DFT results

## the reaction chd* → cyclo[CH2CHCHCHCHCH]* + H* on Rh(111) precovered with 1.9 (MeCp) per nm², 1.57 nm² cell, chd: 1,3-cyclohexadiene
rev-vdW-DF2 results
remark: this method missed its lab check on clean surfaces' barriers; the saddle is mainly another motion than the bond's breaking; the clean surface's cell may differ in width; the clean surface's value is doubtful
ΔETS relative to the clean surface (gas-phase reference for both): 0.33 eV

## CH₃CH₂I(ads) → CH₃CHI(ads) + H(ads) on MeCp-covered Ir(111) (1.9 MeCp/nm²), periodic surface cell of 1.61 square nanometres
optB88-vdW//rev-vdW-DF2 results
remark: the same calculation in rev-vdW-DF2 missed its lab check on clean surfaces' barriers; the barrier may be too high, as the path starts above the reactants' lowest state; the clean surface's cell may differ in width
ΔETS relative to the clean surface (gas-phase reference for both): 0.40 eV

## the reaction Mo(CH2CHCH2)Cp(CO)2* + H* → MoCp(CO)2* + CH3CHCH2* on Mo(321) precovered with 10.8 H per nm², 1.67 nm² cell
RPBE//rev-vdW-DF2 results
remark: the clean surface's value is doubtful; the barrier may be too low, as DFT didn't follow the whole path; the clean surface was searched harder than the layer; the clean surface's cell may differ in width; it binds differently on the clean surface; the top lies below the separated reactants or products
ΔETS relative to the clean surface (gas-phase reference for both): 2.52 eV

## reaction HCOOH* → HCO* + OH* on Ru(0001) precovered with 3.1 Me-amd per nm², 1.59 nm² cell, Me-amd: N,N'-dimethylacetamidinate
RPBE//rev-vdW-DF2 results
remark: it binds differently on the clean surface; the clean surface's cell may differ in width
ΔETS relative to the clean surface (gas-phase reference for both): 1.32 eV

## TaBr₅* + Si* → TaBr₄* + SiBr* step on Si-terminated TaSi₂(10-12) bearing a Si precoverage of 11.8 atoms per nm², periodic surface cell of 1.53 square nanometres
rev-vdW-DF2 results
remark: this method missed its lab check on clean surfaces' barriers; the clean surface was searched harder than the layer
ΔETS relative to the clean surface (gas-phase reference for both): 0.37 eV

## reaction SiHCl3* → SiHCl2* + Cl* on Si-terminated PtSi(011) (axes b < a < c) precovered with 3.8 PF3 per nm², periodic surface cell of 1.58 square nanometres
r2SCAN+rVV10//rev-vdW-DF2 results
remark: the same calculation in rev-vdW-DF2 missed its lab check on clean surfaces' barriers; the layer has a lower arrangement that the search missed; the barrier may be too high, as the path starts above the reactants' lowest state; the layer rearranges into a higher form than its reference, and a lower one may exist; the saddle is mainly another motion than the bond's breaking; the clean surface's value is doubtful
ΔETS relative to the clean surface (gas-phase reference for both): 0.14 eV

## SiH₃N(CH₃)₂(ad) → SiH₂N(CH₃)₂(ad) + H(ad) on Ni/Si-terminated NiSi(111) precovered with CO at 8.6 × 10¹⁴ cm⁻², periodic surface cell of 1.16 square nanometres
r2SCAN+rVV10//rev-vdW-DF2 results
remark: the same calculation in rev-vdW-DF2 missed its lab check on clean surfaces' barriers; the barrier may be too high, as the path starts above the reactants' lowest state; the surface itself rearranges; the layer rearranges into a higher form than its reference, and a lower one may exist; it binds differently on the clean surface; the clean surface's value is doubtful
ΔETS relative to the clean surface (gas-phase reference for both): 1.82 eV

## Si₃H₈(ad) → SiH₃SiH₂SiH₂(ad) + H(ad) on Co/Si-terminated CoSi(100) precovered with PF₃ at 4.3 × 10¹⁴ cm⁻², periodic surface cell of 1.17 square nanometres
r2SCAN+rVV10//rev-vdW-DF2 results
remark: the same calculation in rev-vdW-DF2 missed its lab check on clean surfaces' barriers; the slab's lower magnetic state isn't used; the clean surface's value is doubtful
ΔETS relative to the clean surface (gas-phase reference for both): 2.39 eV